Simulation summary

[HISS] defect complex of an oxygen vacancy and an added sulfur atom near the a-Al2O3/a-InGa3Zn2O8 heterointerface, depth in a-Al2O3 = 0.7 Å, relative to interface 1 (remark: one site in one model; a metastable level in HSE06; includes a wider rearrangement of the stack; the same calculation in HSE06 missed its lab check): +1/0 trap level above the valence band edge of amorphous InGa3Zn2O8 = 1.62 eV
[r2SCAN] defect complex of an oxygen vacancy and an added nitrogen atom near the a-HfO2/a-InGa3Zn2O8 heterointerface, depth in a-HfO2 = 0.1 Å, relative to interface 2 (remark: one site in one model; a metastable level in HSE06; the glass itself may hold the carrier; includes a wider rearrangement of the stack; its depth differs with its charge; the same calculation in HSE06 missed its lab check): +4/+3 trap level above the valence band edge of amorphous InGa3Zn2O8 = 1.11 eV